(110)-oriented cubic Sc₂PtPd surface [Fm3̄m], 9.2 Å film
functional: r2SCAN+SOC
remark: doubtful: it includes the strain energy of another functional's geometry
surface energy: 1.28 J/m2

(100)-oriented orthorhombic SrCuZn₃ surface [Cmcm], 6.0 Å film
functional: GGA-PBEsol
surface energy: 0.86 J/m2

Cs2VCl4Br2 [I4/mmm], (101) surface, 11.9 Å film
functional: GGA-PBEsol
surface energy: 0.07 J/m2

(112̄0)-oriented trigonal WMo₂AlN₄ surface [P3m1], 7.4 Å film
functional: MACE-MPA-0 (machine-learned potential)
surface energy: 1.32 J/m2